Calculations on YZr2Ga in #63 with r2SCAN meta-GGA yield an electrons per atom (filled shells, Ga 4p) of 2.6 and a band centre from the Fermi level (filled shells, Ga 4p) of -1.43 eV.
With r2SCAN meta-GGA, we obtain for La8Ga2Sb in #12 an electrons per atom (filled shells, Ga 4p) of 2.0, a band centre from the Fermi level (filled shells, Ga 4p) of -1.39 eV, an electrons per atom (filled shells, Sb 5s) of 1.5, a band centre from the Fermi level (filled shells, Sb 5s) of -9.42 eV, an electrons per atom (filled shells, Sb 5p) of 3.6 and a band centre from the Fermi level (filled shells, Sb 5p) of -2.83 eV.
Calculations on BiMnCr2O8 in #65 with r2SCAN+U yield an electrons per atom (filled shells, Bi 6s) of 1.0, a band centre from the Fermi level (filled shells, Bi 6s) of -9.88 eV, an electrons per atom (filled shells, Bi 6p) of 1.0, a band centre from the Fermi level (filled shells, Bi 6p) of -5.35 eV, an electrons per atom (filled shells, Mn 3d) of 4.8 and a band centre from the Fermi level (filled shells, Mn 3d) of -4.74 eV.
With r2SCAN meta-GGA, we obtain for V3CrRh in #12 an electrons per atom (filled shells, V 3d) of 3.9, a band centre from the Fermi level (filled shells, V 3d) of -1.76 eV, an electrons per atom (filled shells, Cr 3d) of 5.2, a band centre from the Fermi level (filled shells, Cr 3d) of -1.92 eV, an electrons per atom (filled shells, Rh 4d) of 8.2 and a band centre from the Fermi level (filled shells, Rh 4d) of -3.68 eV.
With r2SCAN+rVV10, we obtain for CsGdTeSe in P63mc an electrons per atom (filled shells, Cs 5p) of 6.0, a band centre from the valence band top (filled shells, Cs 5p) of -8.63 eV, an electrons per atom (filled shells, Gd 5d) of 1.8, an electrons per atom (filled shells, Gd 4f) of 7.1, a band centre from the valence band top (filled shells, Gd 4f) of -4.85 eV and an electrons per atom (filled shells, Te 5s) of 1.7.
Calculations on YSc2 in #166 with r2SCAN meta-GGA yield an electrons per atom (filled shells, Y 4d) of 2.3, a band centre from the Fermi level (filled shells, Y 4d) of -1.05 eV, an electrons per atom (filled shells, Sc 3d) of 1.8 and a band centre from the Fermi level (filled shells, Sc 3d) of -0.85 eV.
With r2SCAN meta-GGA, we obtain for Ce2RhSi3 in P6/mmm an electrons per atom (filled shells, Si 3p) of 2.8 and a band centre from the Fermi level (filled shells, Si 3p) of -3.15 eV.
Calculations on ZnInAlTe2Se2 in P1 with r2SCAN+rVV10 yield an electrons per atom (filled shells, Zn 3d) of 10, a band centre from the valence band top (filled shells, Zn 3d) of -6.80 eV, an electrons per atom (filled shells, In 5s) of 1.1, a band centre from the valence band top (filled shells, In 5s) of -6.02 eV, an electrons per atom (filled shells, In 5p) of 1.7 and an electrons per atom (filled shells, Al 3p) of 1.7.
With r2SCAN meta-GGA, we obtain for CaNiUS3 in Cmcm an electrons per atom (filled shells, Ni 3d) of 8.9, a band centre from the valence band top (filled shells, Ni 3d) of -1.67 eV, an electrons per atom (filled shells, U 6d) of 2.6, an electrons per atom (filled shells, U 5f) of 3.0, a band centre from the valence band top (filled shells, U 5f) of -0.95 eV and an electrons per atom (filled shells, S 3p) of 4.7.
Calculations on Sr2YTaO6 in C2/m with r2SCAN meta-GGA yield an electrons per atom (filled shells, Y 4d) of 1.3, a band centre from the valence band top (filled shells, Y 4d) of -2.22 eV, an electrons per atom (filled shells, Ta 5d) of 2.3, a band centre from the valence band top (filled shells, Ta 5d) of -3.14 eV, an electrons per atom (filled shells, O 2p) of 5.1 and a band centre from the valence band top (filled shells, O 2p) of -1.59 eV.
With r2SCAN+rVV10, we obtain for Cs3Hg2Br5Cl2 in I4/mmm an electrons per atom (filled shells, Cs 5p) of 6.0, a band centre from the valence band top (filled shells, Cs 5p) of -7.24 eV, an electrons per atom (filled shells, Hg 5d) of 10, a band centre from the valence band top (filled shells, Hg 5d) of -6.05 eV, an electrons per atom (filled shells, Br 4p) of 5.6 and a band centre from the valence band top (filled shells, Br 4p) of -1.74 eV.
Calculations on Y2Au6In in #12 with r2SCAN meta-GGA yield an electrons per atom (filled shells, In 5p) of 2.4 and a band centre from the Fermi level (filled shells, In 5p) of -3.49 eV.
With r2SCAN meta-GGA, we obtain for Sr2Ag3ZnGe4 in #115 an electrons per atom (filled shells, Ag 4d) of 9.8, a band centre from the Fermi level (filled shells, Ag 4d) of -5.30 eV, an electrons per atom (filled shells, Zn 3d) of 10, a band centre from the Fermi level (filled shells, Zn 3d) of -7.36 eV, an electrons per atom (filled shells, Ge 4s) of 1.7 and a band centre from the Fermi level (filled shells, Ge 4s) of -8.33 eV.
With r2SCAN meta-GGA, we obtain for Pu2MnSi2 in #12 an electrons per atom (filled shells, Si 3p) of 2.8 and a band centre from the Fermi level (filled shells, Si 3p) of -2.62 eV.
With r2SCAN meta-GGA, we obtain for ScTiCu4Zn2 in #123 an electrons per atom (filled shells, Sc 3d) of 2.2, a band centre from the Fermi level (filled shells, Sc 3d) of -2.15 eV, an electrons per atom (filled shells, Ti 3d) of 3.2, a band centre from the Fermi level (filled shells, Ti 3d) of -1.83 eV, an electrons per atom (filled shells, Cu 3d) of 9.7 and a band centre from the Fermi level (filled shells, Cu 3d) of -3.38 eV.
With r2SCAN meta-GGA, we obtain for Ba3PtGe3 in #12 an electrons per atom (filled shells, Ge 4p) of 3.5 and a band centre from the Fermi level (filled shells, Ge 4p) of -2.02 eV.
With r2SCAN+U+rVV10, we obtain for Cs2RbNiBr6 in P-3m1 an electrons per atom (filled shells, Br 4p) of 5.6 and a band centre from the Fermi level (filled shells, Br 4p) of -1.39 eV.
Calculations on Sr2RuRhSi2 in #115 with r2SCAN meta-GGA yield an electrons per atom (filled shells, Ru 4d) of 7.7, a band centre from the Fermi level (filled shells, Ru 4d) of -2.61 eV, an electrons per atom (filled shells, Rh 4d) of 8.5, a band centre from the Fermi level (filled shells, Rh 4d) of -3.23 eV, an electrons per atom (filled shells, Si 3p) of 3.1 and a band centre from the Fermi level (filled shells, Si 3p) of -3.12 eV.
Calculations on PdPtIn2 in #225 with r2SCAN meta-GGA yield an electrons per atom (filled shells, In 5p) of 2.1 and a band centre from the Fermi level (filled shells, In 5p) of -4.30 eV.
Calculations on Sc2Pt4GaSn in #38 with r2SCAN meta-GGA yield an electrons per atom (filled shells, Sc 3d) of 1.8, a band centre from the Fermi level (filled shells, Sc 3d) of -2.70 eV, an electrons per atom (filled shells, Pt 5d) of 9.0, a band centre from the Fermi level (filled shells, Pt 5d) of -3.52 eV, an electrons per atom (filled shells, Ga 4s) of 1.3 and a band centre from the Fermi level (filled shells, Ga 4s) of -6.85 eV.
With r2SCAN+rVV10, we obtain for C19H15FeNO3 in #2 an electrons per atom (filled shells, N 2p) of 1.8, a band centre from the valence band top (filled shells, N 2p) of -8.92 eV, an electrons per atom (filled shells, H 1s) of 0.7, a band centre from the valence band top (filled shells, H 1s) of -6.71 eV, an electrons per atom (filled shells, Fe 3d) of 6.7 and a band centre from the valence band top (filled shells, Fe 3d) of -0.58 eV.
Calculations on BaAu3Al4 in #123 with r2SCAN meta-GGA yield an electrons per atom (filled shells, Ba 5p) of 6.0, a band centre from the Fermi level (filled shells, Ba 5p) of -13.34 eV, an electrons per atom (filled shells, Au 5d) of 9.6, a band centre from the Fermi level (filled shells, Au 5d) of -5.55 eV, an electrons per atom (filled shells, Al 3p) of 2.3 and a band centre from the Fermi level (filled shells, Al 3p) of -3.62 eV.
Calculations on Ag6ReF12 in R-3 with r2SCAN meta-GGA yield an electrons per atom (filled shells, Ag 4d) of 9.8, a band centre from the Fermi level (filled shells, Ag 4d) of -1.64 eV, an electrons per atom (filled shells, Re 5d) of 4.1, a band centre from the Fermi level (filled shells, Re 5d) of -4.62 eV, an electrons per atom (filled shells, F 2p) of 5.6 and a band centre from the Fermi level (filled shells, F 2p) of -4.83 eV.
With r2SCAN meta-GGA, we obtain for Zr3Cu4Sn2 in P-62m an electrons per atom (filled shells, Zr 4d) of 3.2, a band centre from the Fermi level (filled shells, Zr 4d) of -2.18 eV, an electrons per atom (filled shells, Cu 3d) of 9.7, a band centre from the Fermi level (filled shells, Cu 3d) of -3.28 eV, an electrons per atom (filled shells, Sn 5s) of 1.3 and a band centre from the Fermi level (filled shells, Sn 5s) of -8.32 eV.